Calculated properties

- CsRb3Sr4Sb4 (I4mm): PET-OMAD-S (machine-learned potential) VRH shear modulus G 6.57 GPa, Hill-averaged Young's modulus 17.33 GPa, frequency of the highest optical mode at Γ in the computed cell 149.7 cm⁻¹, RbSrSb–CsSrSb mixing energy (P4/nmm endmembers as reference) 0.699 meV/atom, isotropic Poisson ratio (VRH) 0.319, aggregate compressional wave velocity V_P 2.553 km s⁻¹
- HfZrH4S4 (C2/m, monoclinic): DFT (LDA) VRH shear modulus G 17.05 GPa, Hill-averaged Young's modulus 42.25 GPa, frequency of the highest optical mode at Γ in the computed cell 3976 cm⁻¹, isotropic Poisson ratio (VRH) 0.239
- Pb2CdSn2S5 (R-3m, rhombohedral): DFT-PBEsol VRH shear modulus G 26.35 GPa, Hill-averaged Young's modulus 69.56 GPa, elastic modulus C11 97.43 GPa, elastic modulus C12 48.10 GPa, elastic modulus C13 50.10 GPa, elastic modulus C33 88.87 GPa
- CaAgAsO4 (I-4, tetragonal): MACE-MPA-0 (machine-learned potential) VRH shear modulus G 9.28 GPa, Hill-averaged Young's modulus 26.06 GPa, elastic modulus C11 63.47 GPa, elastic modulus C12 41.33 GPa, elastic modulus C13 40.46 GPa, elastic modulus C33 46.36 GPa
- Cs3Tl2GaO6 (C2/m, monoclinic): DFT-r2SCAN VRH shear modulus G 29.23 GPa, Hill-averaged Young's modulus 79.11 GPa, CsTlO2–CsGaO2 mixing energy (R-3m endmembers as reference) 3.947 meV/atom, isotropic Poisson ratio (VRH) 0.353, aggregate compressional wave velocity V_P 4.045 km s⁻¹, shear sound speed (polycrystalline) 1.927 km s⁻¹
- Cs2MgZnAg2S4 (C222, orthorhombic): MACE-MPA-0+D3(BJ) (machine-learned potential) VRH shear modulus G 11.16 GPa, Hill-averaged Young's modulus 28.83 GPa, frequency of the highest optical mode at Γ in the computed cell 333.0 cm⁻¹, CsMgAgS2–CsZnAgS2 mixing energy (Cmme endmembers as reference) -4.561 meV/atom, isotropic Poisson ratio (VRH) 0.291, aggregate compressional wave velocity V_P 2.940 km s⁻¹
- RbKAg2Cl6 (P-1): DFT-PBEsol VRH shear modulus G 5.73 GPa, Hill-averaged Young's modulus 15.09 GPa, KAgCl3–RbAgCl3 mixing energy (C2/c endmembers as reference) -0.205 meV/atom, isotropic Poisson ratio (VRH) 0.317, aggregate compressional wave velocity V_P 2.589 km s⁻¹, shear sound speed (polycrystalline) 1.340 km s⁻¹
- NaSr4Ta3O12 (Im-3m, cubic): MACE-MPA-0 (machine-learned potential) VRH shear modulus G 75.52 GPa, Hill-averaged Young's modulus 189.6 GPa, elastic modulus C11 257.7 GPa, elastic modulus C12 64.58 GPa, elastic modulus C44 64.04 GPa, frequency of the highest optical mode at Γ in the computed cell 825.3 cm⁻¹
- RuRh4 (I4/m): SevenNet-0 (machine-learned potential) VRH shear modulus G 46.18 GPa, Hill-averaged Young's modulus 130.3 GPa, elastic modulus C11 292.0 GPa, elastic modulus C12 212.1 GPa, elastic modulus C13 227.3 GPa, elastic modulus C33 281.6 GPa
- PbCdSn2SeS3 (Cm, monoclinic): DFT-PBEsol VRH shear modulus G 24.95 GPa, Hill-averaged Young's modulus 65.60 GPa, frequency of the highest optical mode at Γ in the computed cell 227.1 cm⁻¹, isotropic Poisson ratio (VRH) 0.315, aggregate compressional wave velocity V_P 3.817 km s⁻¹, shear sound speed (polycrystalline) 1.985 km s⁻¹
- Cs3Rb2AuBi2 (R-3m, rhombohedral): DFT-HSE06 VRH shear modulus G 5.81 GPa, Hill-averaged Young's modulus 15.14 GPa, elastic modulus C11 24.25 GPa, elastic modulus C12 10.01 GPa, elastic modulus C13 3.71 GPa, elastic modulus C33 31.67 GPa
- ZrNbSn (I4/mmm, tetragonal): MACE-MPA-0 (machine-learned potential) VRH shear modulus G 52.38 GPa, Hill-averaged Young's modulus 139.4 GPa, elastic modulus C11 162.9 GPa, elastic modulus C12 128.9 GPa, elastic modulus C13 106.1 GPa, elastic modulus C33 236.2 GPa
- In2Al2GaP4As (Imm2): PET-OMAD-S (machine-learned potential) VRH shear modulus G 34.92 GPa, Hill-averaged Young's modulus 89.98 GPa, frequency of the highest optical mode at Γ in the computed cell 427.9 cm⁻¹, In2Al3P4As–In2Ga3P4As mixing energy (Imm2 endmembers as reference) -3.399 meV/atom, isotropic Poisson ratio (VRH) 0.288, calculated Vickers hardness (empirical relation) 5.273 GPa
- MgHfNi (P-62m, hexagonal): SevenNet-0 (machine-learned potential) VRH shear modulus G 10.44 GPa, Hill-averaged Young's modulus 30.37 GPa, elastic modulus C11 114.7 GPa, elastic modulus C12 105.2 GPa, elastic modulus C13 110.6 GPa, elastic modulus C33 118.2 GPa
- Nb2Co2GaSb (I-42d): SevenNet-l3i5+D3(BJ) (machine-learned potential) VRH shear modulus G 39.81 GPa, Hill-averaged Young's modulus 111.1 GPa, elastic modulus C11 263.3 GPa, elastic modulus C12 132.0 GPa, elastic modulus C13 135.0 GPa, elastic modulus C33 262.8 GPa
- In5Ga3TeSe7 (Pm): rVV10 VRH shear modulus G 13.10 GPa, Hill-averaged Young's modulus 33.95 GPa, isotropic Poisson ratio (VRH) 0.296